Simulation summary

FeIr2Cd3 (space group P4/mmm), on the lattice of FeIr2Al3 | PBEsol+DMFT | largest screened d-shell local moment in the paramagnetic phase 1.772 Bohr magnetons | instantaneous d-shell moment (maximum over sites) 2.188 Bohr magnetons | quasiparticle mass enhancement 3.158
NiNbP2 (space group P63/mmc), on the lattice of NiMoP2 | PBEsol+DMFT | largest screened d-shell local moment in the paramagnetic phase 0.047 Bohr magnetons | instantaneous d-shell moment (maximum over sites) 1.708 Bohr magnetons | quasiparticle mass enhancement 1.102
MoTe₂ (space group P6̄m2) | PBEsol+DMFT | largest screened d-shell local moment in the paramagnetic phase 0.000 Bohr magnetons | instantaneous d-shell moment (maximum over sites) 1.786 Bohr magnetons
V₂CoHfGe₂ (space group I4mm) | PBEsol+DMFT | largest screened d-shell local moment in the paramagnetic phase 0.529 Bohr magnetons | instantaneous d-shell moment (maximum over sites) 1.852 Bohr magnetons | quasiparticle mass enhancement 1.381
RuW₄Ta (space group P3̄m1) | PBEsol+DMFT | largest screened d-shell local moment in the paramagnetic phase 0.189 Bohr magnetons | instantaneous d-shell moment (maximum over sites) 1.544 Bohr magnetons | quasiparticle mass enhancement 1.075
V2CP2 (space group C2/m) | PBEsol+DMFT | largest screened d-shell local moment in the paramagnetic phase 0.066 Bohr magnetons | instantaneous d-shell moment (maximum over sites) 1.768 Bohr magnetons | quasiparticle mass enhancement 1.147
CsCl-type CoZr | PBEsol+DMFT (remark: not the ground state) | largest screened d-shell local moment in the paramagnetic phase 0.562 Bohr magnetons | instantaneous d-shell moment (maximum over sites) 1.524 Bohr magnetons | quasiparticle mass enhancement 1.816
TiCdCu₂S₄ (space group I4̄2m), uniaxial strain ∥ [100]: -1% | PBEsol+DMFT | largest screened d-shell local moment in the paramagnetic phase 0.029 Bohr magnetons | instantaneous d-shell moment (maximum over sites) 1.476 Bohr magnetons
InRhNbLi (space group F4̄3m) | PBEsol+DMFT | largest screened d-shell local moment in the paramagnetic phase 0.000 Bohr magnetons | instantaneous d-shell moment (maximum over sites) 1.772 Bohr magnetons
NiRu₂W (space group P4/mmm) | PBEsol+DMFT | largest screened d-shell local moment in the paramagnetic phase 0.099 Bohr magnetons | instantaneous d-shell moment (maximum over sites) 1.528 Bohr magnetons | quasiparticle mass enhancement 1.212
Cu₂SrF₆ (space group P3̄1m) | PBEsol+DMFT | largest screened d-shell local moment in the paramagnetic phase 0.961 Bohr magnetons | instantaneous d-shell moment (maximum over sites) 0.981 Bohr magnetons
PbPdHf (space group F4̄3m) | PBEsol+DMFT | largest screened d-shell local moment in the paramagnetic phase 0.020 Bohr magnetons | instantaneous d-shell moment (maximum over sites) 0.802 Bohr magnetons